Fr-Bi compound Fr₃Bi (P6₃/mmc, hexagonal) / PET-MAD-S 1.6 (machine-learned potential) / elastic constant C11: 8.64 GPa / elastic constant C12: 20.36 GPa / elastic constant C13: 3.55 GPa / elastic constant C33: 29.34 GPa / elastic constant C44: 1.76 GPa
lutetium chloride (LuCl₃) (P6₃/m, hexagonal), constrained to the NpCl₃ lattice / SevenNet-l3i5 (machine-learned potential) / elastic constant C11: 28.00 GPa / elastic constant C12: 8.59 GPa / elastic constant C13: 35.43 GPa / elastic constant C33: 32.83 GPa / elastic constant C44: 13.65 GPa
copper(I) phosphide (Cu₃P) (Pm-3m, cubic) / DFT-PBEsol (remark: doubtful: the cell is unstable against strain in DFT) / elastic constant C11: 195.5 GPa / elastic constant C12: 10.92 GPa / elastic constant C44: -5.47 GPa
Zr2C (P-3m1), on the lattice of Ti2C / PET-MAD-S 1.6 (machine-learned potential) / elastic constant C11: 439.0 GPa / elastic constant C12: 154.1 GPa / elastic constant C13: 153.3 GPa / elastic constant C33: 420.6 GPa / elastic constant C44: -25.91 GPa
gold cadmium antimonide AuCdSb (P2₁3, cubic) / PET-MAD-S 1.6 (machine-learned potential) / elastic constant C11: 60.03 GPa / elastic constant C12: 65.76 GPa / elastic constant C44: 9.19 GPa
calcium mercury selenide Ca₄HgSe₅ (R-3m, rhombohedral) / MACE-MPA-0 (machine-learned potential) / elastic constant C11: 62.23 GPa / elastic constant C12: 51.21 GPa / elastic constant C13: 30.52 GPa / elastic constant C33: 79.79 GPa / elastic constant C44: -28.10 GPa
Ni-Pd-Cu-Sn compound Ni₂Pd₄Cu₃Sn₃ (P3m1, trigonal) / PET-OMat-S (machine-learned potential) / elastic constant C11: 196.6 GPa / elastic constant C12: 124.3 GPa / elastic constant C13: 95.17 GPa / elastic constant C33: 220.3 GPa / elastic constant C44: 10.50 GPa
Mg-Y-Sn compound MgY₃Sn₂ (P4/mmm, tetragonal) / DFT-PBEsol (remark: doubtful: the cell is unstable against strain in DFT) / elastic constant C11: 38.16 GPa / elastic constant C12: 83.20 GPa / elastic constant C13: 53.24 GPa / elastic constant C33: 73.26 GPa / elastic constant C44: 7.75 GPa
copper strontium selenide Cu₂SrSe₂ (P-3m1, trigonal) / DFT-PBEsol (remark: doubtful: the cell is unstable against strain in DFT) / elastic constant C11: 117.3 GPa / elastic constant C12: 46.70 GPa / elastic constant C13: 41.72 GPa / elastic constant C33: 122.3 GPa / elastic constant C44: -32.78 GPa
magnesium nickel antimonide MgNi₄Sb₂ (R-3m, rhombohedral) / MACE-MPA-0 (machine-learned potential) (remark: doubtful: it relaxed to a cell whose proportions differ from the given one's by over 8%) / elastic constant C11: 151.7 GPa / elastic constant C12: 74.56 GPa / elastic constant C13: 67.16 GPa / elastic constant C33: 100.2 GPa / elastic constant C44: 1.12 GPa
ordered SrS₀.₅Te₀.₅ (P4/nmm, tetragonal) / DFT (r2SCAN) (remark: doubtful: the cell is unstable against strain in DFT) / elastic constant C11: -129.8 GPa / elastic constant C12: 202.2 GPa / elastic constant C13: 18.35 GPa / elastic constant C33: 50.82 GPa / elastic constant C44: 4.94 GPa
Hg2PbS3 (P-3m1) / MACE-MPA-0 (machine-learned potential) / elastic constant C11: 77.99 GPa / elastic constant C12: 62.78 GPa / elastic constant C13: 50.24 GPa / elastic constant C33: 90.45 GPa / elastic constant C44: 4.47 GPa
sodium chromium telluride NaCrTe₂ (R-3m, rhombohedral) / DFT (r2SCAN) (remark: doubtful: the cell is unstable against strain in DFT) / elastic constant C11: 57.50 GPa / elastic constant C12: 15.42 GPa / elastic constant C13: 14.64 GPa / elastic constant C33: 100.9 GPa / elastic constant C44: -11.33 GPa
tungsten gallium carbide W₂GaC (R-3m, rhombohedral) / DFT-PBEsol (remark: doubtful: the cell is unstable against strain in DFT) / elastic constant C11: 121.7 GPa / elastic constant C12: 199.8 GPa / elastic constant C13: 215.2 GPa / elastic constant C33: 370.4 GPa / elastic constant C44: -155.9 GPa
barium tin oxide Ba₃SnO₅ (P-43m, cubic) / hybrid DFT (HSE06) (remark: doubtful: the cell is unstable against strain in DFT) / elastic constant C11: 94.86 GPa / elastic constant C12: 74.16 GPa / elastic constant C44: -11.25 GPa
zinc aluminum boride ZnAl₂B₆ (P6/mmm, hexagonal), constrained to the MgAl₂B₆ lattice / PET-OMAD-S (machine-learned potential) / elastic constant C11: 507.8 GPa / elastic constant C12: 68.47 GPa / elastic constant C13: -4.51 GPa / elastic constant C33: 334.2 GPa / elastic constant C44: -2.49 GPa
Mo-Co-Sn compound Mo₃Co₄Sn₂ (P-3m1, trigonal) / PET-OMat-S (machine-learned potential) / elastic constant C11: 262.5 GPa / elastic constant C12: 153.6 GPa / elastic constant C13: 120.0 GPa / elastic constant C33: 279.7 GPa / elastic constant C44: 23.20 GPa
ZrSi₅N₈ (I-4, tetragonal) / PET-OMAD-S (machine-learned potential) (remark: doubtful: the cell is unstable against strain in DFT) / elastic constant C11: 219.0 GPa / elastic constant C12: 307.0 GPa / elastic constant C13: 181.1 GPa / elastic constant C33: 258.6 GPa / elastic constant C44: 110.1 GPa
ruthenium silicide Ru₃Si (Fm-3m, cubic) / PET-OMat-S (machine-learned potential) (remark: doubtful: the cell is unstable against strain in DFT) / elastic constant C11: 201.9 GPa / elastic constant C12: 270.6 GPa / elastic constant C44: 20.20 GPa
V-Al compound VAl₂ (I4/mmm, tetragonal) / PET-OMat-S (machine-learned potential) (remark: not the ground state) / elastic constant C11: 89.28 GPa / elastic constant C12: 154.7 GPa / elastic constant C13: 101.6 GPa / elastic constant C33: 151.0 GPa / elastic constant C44: 108.5 GPa
Ba₂MnB₂O₆ (R-3m, rhombohedral) / SevenNet-l3i5 (machine-learned potential) (remark: not the ground state) / elastic constant C11: -44.56 GPa / elastic constant C12: 333.6 GPa / elastic constant C13: 47.92 GPa / elastic constant C33: 89.82 GPa / elastic constant C44: -26.06 GPa
Y-Pd-Cu-Ga compound YPd₄Cu₂Ga (R-3m, rhombohedral) / PET-OMAD-S (machine-learned potential) / elastic constant C11: 202.4 GPa / elastic constant C12: 123.5 GPa / elastic constant C13: 100.2 GPa / elastic constant C33: 166.1 GPa / elastic constant C44: 16.60 GPa
CClP (I4mm), at 1.5 GPa / rVV10 / elastic constant C11: 13.59 GPa / elastic constant C12: 19.02 GPa / elastic constant C13: 7.39 GPa / elastic constant C33: 44.37 GPa / elastic constant C44: -3.95 GPa
Ru3Ni2Si5 (R-3m) / PET-OMat-S (machine-learned potential) / elastic constant C11: 262.3 GPa / elastic constant C12: 193.1 GPa / elastic constant C13: 174.5 GPa / elastic constant C33: 278.1 GPa / elastic constant C44: -5.02 GPa